At the rev-vdW-DF2 level, the bond-breaking step HCOOH* → HCO* + OH* on Ir(211) with a pre-adsorbed (Cp) layer of 1.6 nm⁻² (slab cell with a surface area of 1.82 nm²) shows a C-O bond length in the transition state (breaking bond) of 1.83 Å, a modulus of the imaginary harmonic frequency of the transition structure on a rigid slab of 275 cm^-1, a net adsorbate charge at the transition state from Bader analysis of -0.64 e and a ZPE difference between transition state and initial state of -0.04 eV.